Simulation summary

When the (11-20) surface of KCaCO3F (P-6m2, hexagonal) (12.9 Å thick film) is calculated with HSE06@PBE, the CBM depth below vacuum is 1.5 eV.

When the (111) surface of vacancy-ordered double perovskite Rb2SnBr6 (12.3 Å thick film) is calculated with DFT (PBEsol), the CBM depth below vacuum is 4.9 eV.

When the (11-20) surface of AlH3 (R-3c, rhombohedral) (9.0 Å thick film) is calculated with AM05, the CBM depth below vacuum is 4.6 eV.

We ran PBE+D3 on the (11-20) surface of NaBiS2 (R-3m, rhombohedral) (8.0 Å thick film) and found that its CBM depth below vacuum is 2.9 eV.

We ran LAK on the (100) surface of Ga2AlAs3 (I-4m2, tetragonal) (10.2 Å thick film) and found that its CBM depth below vacuum is 4.0 eV.

We ran DFT (PBE) on a 2D slab of BiSbSeTe2 (R3m, rhombohedral) (thickness of 3 layers) (remark: doubtful) and found that its CBM depth below vacuum is 4.2 eV.

When a 2D slab of 2H-WTe2 (thickness of 2 layers) is calculated with optB88-vdW, the CBM depth below vacuum is 3.9 eV.

We ran DFT (PBE) on the (110) surface of beta-Ga2O3 (9.0 Å thick film) and found that its CBM depth below vacuum is 5.0 eV. Experiment gives Ga2O3 (C2/m) an electron affinity of 4 eV.

We ran rev-vdW-DF2 on a sheet of InGaSSe (R3m) (2 layers) (remark: doubtful) and found that its CBM depth below vacuum is 5.0 eV.

When a neutral S vacancy in a sheet of HfS2 (36-atom cell) is calculated with HSE06 hybrid DFT (remark: doubtful: the step to a band edge, which was taken from another method's bands, may not hold here), the CBM depth below vacuum is 4.7 eV.

We ran HSE06@PBE on the (110) surface of NaCl (4.0 Å thick film) and found that its CBM depth below vacuum is 1.8 eV. In the lab, NaCl (Fm-3m) shows an electron affinity of 0.5 eV.

When the (11-20) surface of GaBSb2 (R3m, rhombohedral) (8.1 Å thick film) is calculated with DFT (PBE), the CBM depth below vacuum is 4.3 eV.

When a (111)-oriented film of Ag2O (thickness: approx. 8 Å) is calculated with HSE06@PBE, the CBM depth below vacuum is 4.5 eV.

When a 2D slab of Sb2SeTe2 (R3m, rhombohedral) (thickness of 2 layers) is calculated with rev-vdW-DF2 (remark: doubtful), the CBM depth below vacuum is 4.4 eV.

When the (001) surface of rock-salt YN (22.1 Å thick film) is calculated with DFT (PBE), the CBM depth below vacuum is 3.1 eV.

We ran r2SCAN meta-GGA on the (11-20) surface of Al2CS (R3m) (3.5 Å film) and found that its CBM depth below vacuum is 2.7 eV.